Computed values

Q: What does LAK on r2SCAN geometries give for an O atom (bonded to 1 In, 2 Ga and 1 Zn; 3.76 Å from the defect) at an O vacancy holding one H (charge -1; as H on metal; the missing O was bonded to 3 Ga; nearest metals Ga at 1.9 Å, Ga at 2.4 Å, Ga at 2.5 Å, Ga at 2.7 Å and Zn at 3.4 Å) in amorphous InGaZnO4 (cooled at 3 K/ps) (remark: such values missed their lab check; a learned potential made the glass; it may ionize in a larger cell; metals trap two of the electrons, and in HSE06 such forms are almost never as stable as charge +1)?
A: The ¹⁷O QCC (C_Q) is -2.88 MHz.

Q: What does optB88-vdW//r2SCAN+rVV10 give for the reaction F* + H2 → H* + HF on (111) face of TiN with a complete fluorine adlayer in the bulk-continuation nitrogen sites (A = 0.93 nm² per cell) (remark: r2SCAN+rVV10 missed its lab check on barriers)?
A: The surface reaction barrier starting from the adsorbed state is 1.95 eV and the saddle-point energy relative to the isolated reactants is 1.88 eV.

Q: What does r²SCAN give for the (100) facet of body-centred cubic Mo with 8.2 H atoms per 100 Å² placed on it at random and then annealed (averaged over 2 independent structures, in-plane cell area 159 Å²) (remark: not checked against measurements; the bare face reconstructs in this cell)?
A: The k∥-conserving fraction of electron reflection is 0.65 and the electron band-switching probability on reflection is 0.46.

Q: What does HSE06 ΔSCF on r2SCAN geometries give for C on Si's site next to Zr on Si's site in α-quartz SiO2 (P3221) (charge 0, atom: Zr with 4 O at 1.93 to 1.97 Å, part of the defect) (remark: such values missed their lab check, which had only other elements)?
A: The Zr 3d core-level binding energy shift relative to substitutional Zr on the Si site in charge state 0 is 0.20 eV.

Q: What does scalar-relativistic LDA give for the Kr + Ta system (two neutral atoms in free space) (zero of energy at infinitely separated atoms, lowest electronic state obtained) (remark: not checked against measurements; lacks spin-orbit coupling, which matters here)?
A: The pair interaction energy at an interatomic distance of 1.1 Å is 139.1 eV, the pair interaction energy at an interatomic distance of 1.2 Å is 91.68 eV, the pair interaction energy at an interatomic distance of 1.3 Å is 60.81 eV, the pair interaction energy at an interatomic distance of 1.4 Å is 40.64 eV, the pair interaction energy at an interatomic distance of 1.5 Å is 27.05 eV and the pair interaction energy at an interatomic distance of 1.6 Å is 17.95 eV.

Q: What does ωB97M-V//ωB97X-D3(BJ) give for the gas-phase dissociation EtC≡CEt⁺ → CH3CH2CCCH2 + CH3⁺ (parent molecule: 3-hexyne) (remark: not checked against measurements)?
A: The dissociation energy at 0 K is 4.03 eV.

Q: What does ωB97M-V/SMD//B3LYP-D4 give for the first transition state in the aqueous cleavage of the Si-N bond of Si(NH2)2(OH)-N(SiH3)2 (a cluster model of silicon nitride) by HF (3 further explicit waters, etchant at 1 mol/L, associative path; at this point: Si-F forms)?
A: The Si-N Wiberg bond order (bond to the leaving group) is 0.75, the IAO partial charge of the central Si is 1.80 e, the IAO partial charge of the leaving nitrogen atom is -1.33 e and the Si-F WBO (bond being formed) is 0.09.

Q: What does r²SCAN give for polar orthorhombic (Pca21) HfO2 with Sr on 3.12% of the cation sites and compensating vacancies on 1.56% of the O sites (zero external stress, single Hf31SrO63 SQS cell, lowest-lying free (unconstrained) switching path found, 32-f.u. cell) (remark: not checked against measurements)?
A: The energy barrier to polarisation reversal, ΔEb is 60.5 meV per formula unit.